{"compound": "gallium phosphide (GaP)", "system": "cadmium dopant on a gallium site adjacent to a cadmium dopant on a gallium site, -1 charge state, S = 1/2, near-C2v symmetry", "method": "PBEsol on HSE06 geometries", "total spin population on the Cd atoms [electrons]": 0.07, "total spin population on the Ga atoms [electrons]": 0.09, "total spin population on the P atoms [electrons]": 0.84}
{"compound": "gallium nitride (GaN)", "system": "cadmium dopant on a gallium site adjacent to a manganese dopant on a gallium site, net charge +1, S = 1 spin state, roughly Cs-symmetric", "method": "PBEsol on HSE06 geometries", "total spin population on the Cd atoms [electrons]": 0.01, "total spin population on the Ga atoms [electrons]": 0.12, "total spin population on the Mn atoms [electrons]": 1.76, "total spin population on the N atoms [electrons]": 0.11}
{"compound": "argutite (germanium dioxide)", "system": "cadmium dopant on a germanium site, charge 0, spin 1, approx. D2h", "method": "r²SCAN on HSE06 geometries", "total spin population on the Cd atoms [electrons]": 0.32, "total spin population on the Ge atoms [electrons]": -0.02, "total spin population on the O atoms [electrons]": 1.70}